With r2SCAN, we obtain for SiC [F-43m, #216] (shear plane (110), shear direction [001], remaining stresses zero) (remark: on a k-mesh that may miss the band edges) a theoretical bandgap under a shear strain of 28% of 0.43 eV.
With r2SCAN, we obtain for CdSe [F-43m, #216] (shear plane (111), shear direction [1-10], remaining stresses zero) (remark: on a k-mesh that may miss the band edges) a theoretical bandgap under a shear strain of 0% of 1.03 eV, a theoretical bandgap under a shear strain of 1.4% of 1.00 eV, a theoretical bandgap under a shear strain of 3.5% of 0.96 eV, a theoretical bandgap under a shear strain of 7% of 0.90 eV, a theoretical bandgap under a shear strain of 10.5% of 0.84 eV and a theoretical bandgap under a shear strain of 14% of 0.79 eV.
With r2SCAN, we obtain for cleavage through a sheet of interstitial Li in the (111) plane of C [Fd-3m] (4.56 Li per nm² or 1 per 4 primitive cells of the plane, neutral cell, cut between atomic planes 1.54 Å apart) (remark: on a k-mesh that may miss the band edges) a theoretical E_g with the two halves rigidly pulled apart by 0.25 Å of 0.00 eV, a theoretical E_g with the two halves rigidly pulled apart by 0.45 Å of 0.65 eV, a theoretical E_g with the two halves rigidly pulled apart by 0.53 Å of 0.47 eV, a theoretical E_g with the two halves rigidly pulled apart by 0.65 Å of 0.25 eV, a theoretical E_g with the two halves rigidly pulled apart by 0.9 Å of 0.00 eV and a theoretical E_g with the two halves rigidly pulled apart by 1.4 Å of 0.00 eV.
Calculations on an ordered alloy with Ge on 1 of 8 Ga sites in GaN [P63mc] (wurtzite structure, neutral Ga7GeN8 cell of symmetry P3m1, in tension along [0001], other stresses relaxed) with HSE06 on r²SCAN geometries (remark: on a coarse k-mesh that may miss the band edges) yield an E_g at the highest stress reached in r2SCAN (highest filled to lowest empty state, 0 if the impurity supplies carriers) of 0.00 eV.